{"formula": "Sn2Ge4Se3Te3", "sg": "No. 8", "case": "(010) face, film thickness 12.5 Å", "xc": "PBEsol", "electron affinity [eV]": 4.16}
{"formula": "ordered AlP0.5Sb0.5", "sg": "No. 156", "xc": "PBE", "lattice constant a [Å]": 4.129, "lattice constant c [Å]": 6.825, "density [g/cm³]": 3.406, "mean distance to the nearest neighbour [Å]": 2.470, "mean distance from P to its 4 nearest neighbours [Å]": 2.459}
{"formula": "AuCoAs2", "sg": "P-3m1", "case": "(11-20) surface, 5.8 Å film", "xc": "SevenNet-l3i5 (machine-learned potential)", "surface energy [J/m²]": 0.83}
{"formula": "ordered Ga0.5Sc0.5N", "sg": "No. 160", "case": "(11-20) face, film thickness 8.3 Å", "xc": "LDA", "remark": "doubtful: it includes the strain energy of another functional's geometry", "surface energy [J/m²]": 1.70}